Simulation summary

LaIrSi3 in I4mm, (100) surface, 8.6 Å film
functional: RPBE
remark: doubtful: it includes the strain energy of another functional's geometry
γ_surf: 1.1 J m-2

BaAsBr in Cc
functional: DFT (PBEsol)
heat of formation: -1.0 eV atom⁻¹